HSE06-D3(BJ)//r2SCAN+rVV10 predicts that the reaction AlCl3(py)2* + 3 H* (on O) → Al vacancy holding 3 H + AlCl3(py)2(g) (py = pyridine) at a top Al atom (originally bonded to 3 O) on uncovered amorphous Al$_2$O$_3$ surface (A = 1.11 nm² per surface cell) (remark: not checked against measurements; a state may be metastable; crowded by its periodic images; one patch of a glass that a learned potential made) has an E$_{des}$(etch product) of 2.56 eV.